DFT results

Formula & Symmetry & Method & Remark & K0 [GPa] \\
\hline
Ba2SnPbO6 & Fm-3m & PBEsol & - & 130 \\
PtMo3Nb4 & Pmmm & MACE-MPA-0 (machine-learned potential) & - & 237 \\
Al2PtRh & I4/mmm & PBEsol & - & 209 \\
InLa3O & P4/mmm & MACE-MPA-0 (machine-learned potential) & - & 57 \\
ordered Zr0.5Ti1.5PbO2 & Amm2 & PBEsol & doubtful & 89 \\
Al2CaBa2As4 & C2/m & PBEsol & - & 45 \\
ZnLaPN & R3m & PBEsol & - & 85 \\
SnAlSeS & Ima2 & MACE-MPA-0 (machine-learned potential) & - & 35 \\
chalcopyrite magnesium silicon arsenide & - & PET-OMAD-S (machine-learned potential) & - & 60 \\
MoNb3CN2 & Imm2 & PET-MAD-S 1.6 (machine-learned potential) & - & 246 \\
AgSrI6 & P-1 & PET-OMAD-S (machine-learned potential) & - & 9 \\
HfK2BaSe3S & P1 & PBEsol & - & 23 \\